When Pb6Se4S (space group C2) is calculated with PET-OMat-S (machine-learned potential), the speed of sound (shear waves, polycrystal) is 1.352 km/s and the Debye temperature derived from elastic moduli is 143.8 K.

We ran rVV10 on CaMgK2I6 (space group Pm, monoclinic) and found that its speed of sound (shear waves, polycrystal) is 1.227 km/s and its Debye temperature derived from elastic moduli is 120.8 K.

We ran MACE-MPA-0 (machine-learned potential) on ScInZn2Rh2O8 (space group C2/m, monoclinic) and found that its speed of sound (shear waves, polycrystal) is 2.812 km/s and its Debye temperature derived from elastic moduli is 410.6 K.

When SrCa2PbTeSe3 (space group Pm, monoclinic) is calculated with DFT-PBEsol, the speed of sound (shear waves, polycrystal) is 2.275 km/s and the Debye temperature derived from elastic moduli is 245.6 K.

When ZnCdGeSiAs4 (space group I-4) is calculated with MACE-MPA-0 (machine-learned potential), the speed of sound (shear waves, polycrystal) is 2.013 km/s and the Debye temperature derived from elastic moduli is 232.2 K.

When Ba3Pt2AuAs3 (space group R32, rhombohedral) is calculated with DFT-HSE06, the speed of sound (shear waves, polycrystal) is 1.847 km/s and the Debye temperature derived from elastic moduli is 206.2 K.

We ran DFT-HSE06 on BaCdCu2O4 (space group Cmmm, orthorhombic) and found that its speed of sound (shear waves, polycrystal) is 2.298 km/s and its Debye temperature derived from elastic moduli is 303.4 K.

When Li2InAlSeS3 (space group P1, triclinic) is calculated with MACE-MPA-0 (machine-learned potential), the speed of sound (shear waves, polycrystal) is 2.568 km/s and the Debye temperature derived from elastic moduli is 301.5 K.